Simulation summary

According to Hartree-Fock, ordered Ba1.5Sr0.5SnTe3 (P1, triclinic) (remark: doubtful: it includes the strain energy of another functional's geometry) has a mixing energy relative to Ba2SnTe3 and Sr2SnTe3 in the C2/c structure of -15.99 meV/atom.